Calculated properties

Compound	Symmetry	Theory	Result
orthorhombic PdFePt2Ni4	Pmmm	r2SCAN meta-GGA	magnetization M 0.93 μ_B/atom
orthorhombic AgCuNiSn	Pmm2	PET-OMat-S (machine-learned potential)	lowest zone-center optical phonon frequency (negative if imaginary) 49.37 cm⁻¹